We ran r²SCAN on TcZn15Sn16As24N8 [P1] and found that its bulk elastic modulus is 73 GPa.
When Rh5CdGa4 intermetallic [P4/mmm] is calculated with r²SCAN, the bulk elastic modulus is 192 GPa.
When bismuth tin ruthenium oxide (Bi7SnRu16O48) [Cm] is calculated with r²SCAN, the bulk elastic modulus is 148 GPa.
We ran r²SCAN on erbium osmium bromide (Er4OsBr4) [C2/c] and found that its bulk elastic modulus is 40 GPa.
When CuGa5O8 [F-43m] is calculated with r²SCAN+rVV10, the bulk elastic modulus is 193 GPa.
When sodium uranium oxide (NaU3O8) [P-62m] is calculated with r²SCAN, the bulk elastic modulus is 171 GPa.
We ran r²SCAN+rVV10 on lithium thallium telluride (LiTlTe2) [I-42d] and found that its bulk elastic modulus is 26 GPa.
We ran r²SCAN on antiperovskite La3InN and found that its bulk elastic modulus is 69 GPa.